Calculated properties

cubic Sc3Se4(3 1 0) slab (space group Pm-3m) by r2SCAN -> specific surface energy 0.65 J m-2
Gd2Fe3Ni7 (space group R3m), (01-12) surface by r2SCAN -> specific surface energy 1.68 J m-2
ferroelectric lithium tantalate(01-12) slab by r2SCAN -> specific surface energy 1.07 J m-2
Be2NiO3 (space group Cmc21), (310) surface by r2SCAN -> specific surface energy 1.27 J m-2
monoclinic Cs4Al2O4(O2) (space group C2), (4 0 1) surface plane by r2SCAN -> specific surface energy 0.43 J m-2
rhombohedral AgGa3(11-26) slab (space group R-3m) by r2SCAN (remark: perhaps lowered by a distortion) -> specific surface energy 0.60 J m-2
tetragonal CdSb2(1 0 0) slab (space group I4122) by r2SCAN+rVV10 -> specific surface energy 0.54 J m-2
tetragonal Be4ZnSiC4(1 0 1) slab (space group P-4m2) by r2SCAN -> specific surface energy 0.96 J m-2